Calculated properties

homogeneous gas reaction Si(OCH3)4 + NH2 → Si(OCH2)(OCH3)3 + NH3 (abstraction route) by PW6B95-D3(BJ)//ωB97X-D3(BJ) (remark: the same calculation in ωB97M-V missed its lab check on activation energies) → H(TS) − H(separated reactants) at 298 K on the doublet (S = 1/2) surface 14.0 kJ/mol
formation of IrOCl(CO)2 and N2 from IrCl(CO)2 and N2O by gas-phase O-atom transfer by ωB97M-V//ωB97X-D3(BJ) (remark: this method missed its lab check on activation energies; strong spin-orbit coupling is left out; a far lower saddle may exist) → H(TS) − H(separated reactants) at 298 K on the triplet (S = 1) surface 170.9 kJ/mol
the gas-phase protolysis Pt(CH3)(cod)(OH) + H2O → Pt(cod)(OH)2 + CH4, cod: 1,5-cyclooctadiene by PW6B95-D3(BJ)//ωB97X-D3(BJ) (remark: the same calculation in ωB97M-V missed its lab check on activation energies) → H(TS) − H(separated reactants) at 298 K on the singlet (S = 0) surface 164.9 kJ/mol
the gas-phase abstraction Rh(EtCp)(chd) + Br → Rh(cyclo[CH2CHCHCHCHCH])(EtCp) + HBr, chd: 1,3-cyclohexadiene by ωB97M-V//ωB97X-D3(BJ) (remark: this method missed its lab check on activation energies) → H(TS) − H(separated reactants) at 298 K on the doublet (S = 1/2) surface -10.7 kJ/mol